Simulation summary

AlFe<sub>4</sub>GeO<sub>8</sub> [R3] | HSE | calculated E<sub>g</sub>^dir 1.51 eV
BaSbS<sub>2</sub>F [Pnma] | HSE06+D3 | calculated E<sub>g</sub>^dir 0.94 eV | crystal density 4.99 g/cm³ | signed distance to the hull of all other phases (positive above) 21 meV atom⁻¹